We ran TASK on r2SCAN+rVV10 geometries on a shorted capacitor of wurtzite Al0.67Sc0.33N (0001) between Pt(111) electrodes (8 cation planes thick, ordered alloy with zigzag chains of the rarer cation, fcc Pt strained to fit the film, single domain, with 1/3 O added for each outermost cation at its top interface) (remark: not checked against measurements; an interface reacted; such voltages were far off in lab checks, mostly with the wrong sign) and found that its built-in bias from the top-minus-bottom electron barrier difference at zero electric displacement is -0.82 V.

We ran RPBE on r2SCAN+rVV10 geometries on a shorted capacitor of tetragonal (P4mm) PbTiO3 (001) between Ni-ended NiAl(001) electrodes (16 cation planes thick, ending in TiO2 below and PbO above, CsCl-type NiAl strained to fit the film, abrupt single-domain model) (remark: not checked against measurements; carriers spilled into the film in r2SCAN+rVV10, so barriers and fields reflect a pinned band edge, not the interface; such voltages were far off in lab checks, mostly with the wrong sign) and found that its built-in bias from the top-minus-bottom electron barrier difference at zero electric displacement is 0.51 V.